Simulation summary

LDA (VWN) run on tetragonal HfZrIn (P4/nmm, #129) finished: density of states within about 0.2 eV of the Fermi level = 0.932 states/eV per atom
DD-RSH-CAM run on CuPt-ordered GaAlAs2 (R3m), at 0.5 GPa finished: calculated smallest direct gap = 1.806 eV
GGA-PBEsol run on monoclinic ScSb2Se4Br (C2/m, #12) finished: energy of formation = -0.80 eV/atom
BEEF-vdW run on α-rubidium azide (I4/mcm, #140) finished: volume = 20.4 Å³/atom
HSE06 hybrid DFT run on WTiSi3C5 (P3m1), -0.8% uniaxial strain along [11-20] (remark: doubtful: the cells may differ in a second way, such as a distortion that only some of them made, so their differences needn't come from the stated change) finished: density of states within about 0.2 eV of the Fermi level = 0.145 states/eV per atom, energy relative to the unstrained cell = -2.111 meV/atom, uniaxial stress, positive in tension = -1.161 GPa
MACE-MPA-0 (machine-learned potential) run on monoclinic Rb2PdAsP (P21/m, #11) finished: transverse speed of sound in a polycrystal = 1.617 km/s, elastic Debye temperature = 171.4 K
r2SCAN+D3(BJ) run on hexagonal WMo3Se8 (P-6m2, #187), uniaxially strained by -0.75% along [11-20] (remark: without LO-TO splitting) finished: top optical phonon = 357 cm-1
HSE06 hybrid DFT run on V2WTi2 (R-3m) finished: density of states within about 0.2 eV of the Fermi level = 1.012 states/eV per atom